- B2 RhIn, -3% biaxial strain in the (001) plane: DFT-HSE06 (remark: doubtful) strain energy -1.369 meV per atom
- V2Cr3 (space group I4/mmm), -1% biaxial strain in the (110) plane: MACE-MPA-0 (machine-learned potential) strain energy 2.838 meV per atom, mean in-plane stress σ∥ (positive = tensile) -3.713 GPa
- AgCuSc2Se4 (space group I-42m), -0.75% uniaxial strain along [001]: AM05 strain energy 0.112 meV per atom, uniaxial normal stress (compression negative) -0.161 GPa
- Cu2HgZrSe2Te2 (space group Fmm2), +2% biaxial strain in the (100) plane, other dimensions held: PET-OMat-S (machine-learned potential) strain energy 7.373 meV per atom, mean in-plane stress σ∥ (positive = tensile) 2.022 GPa
- Rb2CdF2I2 (space group I4/mmm), -1.5% biaxial strain in the (001) plane: DFT-r2SCAN strain energy 2.789 meV per atom, mean in-plane stress σ∥ (positive = tensile) -1.063 GPa
- ordered In0.5Al0.5As0.75Sb0.25 (space group R3m), +2% uniaxial strain along [1-100]: rev-vdW-DF2 strain energy 1.989 meV per atom, uniaxial normal stress (compression negative) 1.296 GPa
- strontium peroxide (SrO2) (space group Immm), +2% uniaxial strain along [100]: MACE-MPA-0+D3(BJ) (machine-learned potential) strain energy 1.772 meV per atom, uniaxial normal stress (compression negative) 1.840 GPa
- ordered Ga0.25Al0.75N (space group R-3m), +0.75% uniaxial strain along [1-100]: DFT-r2SCAN strain energy 0.744 meV per atom, uniaxial normal stress (compression negative) 3.896 GPa
- As4S3O (space group P1), -1.5% biaxial strain in the (001) plane: DFT (LDA) strain energy 3.027 meV per atom, mean in-plane stress σ∥ (positive = tensile) -1.660 GPa
- 3R-tungsten disulfide, +3% biaxial strain in the (0001) plane: DFT (LDA) strain energy 28.02 meV per atom, mean in-plane stress σ∥ (positive = tensile) 8.553 GPa
- rocksalt cadmium oxide, +1.6% biaxial strain in the (001) plane, other dimensions held: HISS strain energy 6.746 meV per atom, mean in-plane stress σ∥ (positive = tensile) 5.022 GPa
- Nb2FePtSn2 (space group I-42d), +3% biaxial strain in the (100) plane, other dimensions held: r2SCAN+rVV10 strain energy 39.18 meV per atom, mean in-plane stress σ∥ (positive = tensile) 10.40 GPa